Computed values

r²SCAN predicts that the Sr2Al2S5(102) surface [P41212] has a surface energy per unit area of 0.62 J/m². r²SCAN gives FeCoSi [Pnma] a formation enthalpy of -0.26 eV atom⁻¹. DD-RSH-CAM with spin-orbit coupling gives RbTl3Cl2F2 [R-3m] a computed lowest direct band-to-band transition energy minus band gap in DD-RSH-CAM of 0.04 eV. DD-r2SCANH with spin-orbit coupling gives Sr4La5In5Ta2O24 [P-1] a computed E_gap of 5.32 eV.